Computed values

compound & symmetry & system & functional & result & experimental value \\
\hline
NiBe3 & Pm-3m & - & GGA-PBEsol & bulk modulus 160 GPa & - \\
4H-silicon & - & - & r²SCAN & bulk modulus 98 GPa & Si (cubic diamond, Fd-3m): bulk modulus 98 GPa (298 K) \\
AuCuAl2O4 & P-6m2 & at 9 GPa & GGA-PBEsol & computed band gap 1.14 eV & - \\
Ru2PdNiSi8 & P2/m & - & r²SCAN & mean distance from the Pd site to its 8 nearest neighbours 2.501 Å & - \\
Mn3PtN & R-3m & at 4 GPa & GGA-PBEsol & lattice constant a 5.299 Å; lattice constant c 6.541 Å; density 11.71 g/cm³; mean distance to the nearest neighbour 2.033 Å; shortest distance from N to its first shell of neighbours 1.878 Å; longest distance from N to its first shell of neighbours 1.878 Å & - \\
Hf4CN2 & I-4m2 & - & GGA-PBE & lattice constant a 4.568 Å; lattice constant c 9.209 Å; density 13.03 g/cm³; mean distance to the nearest neighbour 2.247 Å; shortest distance from C to its first shell of neighbours 2.286 Å; longest distance from C to its first shell of neighbours 2.298 Å & - \\
W3MoS8 & - & 2D slab, +2% uniaxial strain in its plane, at right angles to a shortest lattice vector & Stillinger-Weber (force field) & energy relative to the unstrained cell 4.007 meV/atom; uniaxial stress, positive in tension 2.255 N/m & - \\
Cu6TaVSe8 & P-4m2 & - & GGA-PBEsol & lattice constant a 7.861 Å; lattice constant c 5.560 Å; density 6.016 g/cm³; mean distance to the nearest neighbour 2.388 Å; shortest distance from Cu to its first shell of neighbours 2.377 Å; longest distance from Cu to its first shell of neighbours 2.431 Å & - \\
KNbO3 (potassium niobate) & P4mm & +2.25% biaxial strain in the (001) plane & DFT-LDA & lattice constant a 4.036 Å; lattice constant c 3.939 Å; density 4.659 g/cm³; mean distance to the nearest neighbour 2.132 Å; longest distance from Nb to its first shell of neighbours 2.025 Å; strain normal to the (001) plane -1.351 % & unstrained KNbO3 (Amm2): density 4.64 g/cm³ (298 K); unstrained KNbO3 (tetragonal perovskite, P4mm): a = 3.997 Å \\
Cs2SeBr6 (cesium hexabromoselenate) & Fm-3m & +1% biaxial strain in the (001) plane & r2SCAN+D3(BJ)-ATM & volume 35.0 Å³/atom & - \\
HfTiNbN3 & P-3m1 & +3% uniaxial strain along [0001] & DFT-LDA & density of states within about 0.4 eV of the Fermi level 0.402 states/eV per atom & - \\
GaCdInO4 & R3m & - & r²SCAN & density 6.728 g/cm³; mean distance to the nearest neighbour 2.036 Å; lattice constant a 3.375 Å; lattice constant c 27.09 Å; mean distance from the Ga site to its 5 nearest neighbours 1.946 Å & - \\